Simulation summary

When MgIn$_2$CuAl$_3$Ge$_2$ (space group Amm2) is calculated with HSE12s, the electronic DOS in a window of about ±0.4 eV centered on the Fermi energy is 0.312 states/eV per atom and the ΔH$_{mix}$ relative to Mg$_3$CuAl$_3$Ge$_2$ (P$\bar{6}$2m) and In$_3$CuAl$_3$Ge$_2$ (P$\bar{6}$2m) is 13.44 meV per atom.

We ran WC on Hf$_{\mathrm{Rh}}^{0}$ in Hf$_2$Ti$_3$Rh (space group R$\bar{3}$m) (24-atom host supercell) and found that its electronic DOS in a window of about ±0.4 eV centered on the Fermi energy is 1.217 states/eV per atom.

When Sc$_3$RhGaAl$_2$SnGe (space group Pm) is calculated with HSE12, the electronic DOS in a window of about ±0.4 eV centered on the Fermi energy is 0.235 states/eV per atom.

We ran DFT-LDA on Ta2MoCo9 (space group P-3m1) and found that its electronic DOS in a window of about ±0.4 eV centered on the Fermi energy is 1.025 states/eV per atom.